formula & symmetry & case & method & result \\
\hline
Au2Cu13 & P-1 & - & HSE06 & density of states within about 0.4 eV of the Fermi level 0.232 states/eV per atom \\
Al8C3N4 & R-3m, No. 166 & Si substitutional on Al (Si(Al)) (next to 3 C), 12.5% Si doping & HISS & density of states within about 0.4 eV of the Fermi level 0.108 states/eV per atom \\
Sr2CaPd4Sb3 & P-4m2, No. 115 & neutral missing Pd atom (v(Pd)) (site 3 of 3), cell size N_atoms = 30 & optB88-vdW & density of states within about 0.4 eV of the Fermi level 0.483 states/eV per atom \\
ZrNb5N6 & P-6m2, No. 187 & neutral missing Zr atom (v(Zr)), cell size N_atoms = 48 & r2SCAN+SOC & density of states within about 0.4 eV of the Fermi level 0.237 states/eV per atom \\
Ti3W3Al2C4 & P3m1, No. 156 & - & HSE12+SOC & density of states within about 0.4 eV of the Fermi level 0.326 states/eV per atom \\
Y4ScSe7 & Cm, No. 8 & neutral missing Y atom (v(Y)) (site 1 of 4), cell size N_atoms = 36 & r2SCAN & density of states within about 0.4 eV of the Fermi level 0.020 states/eV per atom \\
Ta4NbMo2C7 & Cm & - & r2SCAN & density of states within about 0.4 eV of the Fermi level 0.383 states/eV per atom \\
TaNb4Ti2C7 & R-3m, No. 166 & N substitutional on C (N(C)) (next to 6 Ti), 4.76% N doping & r2SCAN & density of states within about 0.4 eV of the Fermi level 0.315 states/eV per atom \\
RuCu3Al6 & P3m1 & - & r2SCAN+rVV10 & density of states within about 0.4 eV of the Fermi level 0.207 states/eV per atom \\
AgCu4Sn & F-43m, No. 216 & Al substitutional on Sn (Al(Sn)), substituted fraction x = 1/4 & LDA & density of states within about 0.4 eV of the Fermi level 0.371 states/eV per atom \\
Mn2Fe3Co2Ni3 & Pm, No. 6 & neutral missing Mn atom (v(Mn)) (next to 2 Co, 1 Fe, 3 Mn and 6 Ni), cell size N_atoms = 30 & r2SCAN & density of states within about 0.4 eV of the Fermi level 0.801 states/eV per atom; spin polarisation near the Fermi level -50.76 %; net spin moment of the cell 57.33 μB; largest spin moment on one atom 3.465 μB \\
Mo3GaB3 & Imm2 & - & optPBE-vdW & density of states within about 0.4 eV of the Fermi level 0.390 states/eV per atom \\
WPt6Zn & P4/mmm, No. 123 & neutral He in an interstitial position (He(i)), cell size N_atoms = 32 & r2SCAN+SOC & density of states within about 0.4 eV of the Fermi level 0.509 states/eV per atom \\
CaAu6Si2 & P4/mmm, No. 123 & - & PBEsol & density of states within about 0.4 eV of the Fermi level 0.305 states/eV per atom \\
La8Sb2Te4SeS & C2/m, No. 12 & - & HSE06 & density of states within about 0.4 eV of the Fermi level 0.410 states/eV per atom \\
Ti2TaMoAl8 & Pmm2, No. 25 & Zn substitutional on Al (Zn(Al)) (site 3 of 8), substituted fraction x = 1/16 & HSE06 & density of states within about 0.4 eV of the Fermi level 0.371 states/eV per atom \\